## TiTa4Mo5 [P4/mmm, No. 123]
PET-OMAD-S (machine-learned potential) results
ΔHf: -0.14 eV atom⁻¹

## Sr2TeBr2(11-20) [P-3m1, No. 164], 7.1-Å-thick slab
PET-MAD-S 1.6 (machine-learned potential) results
surface energy: 0.51 J/m2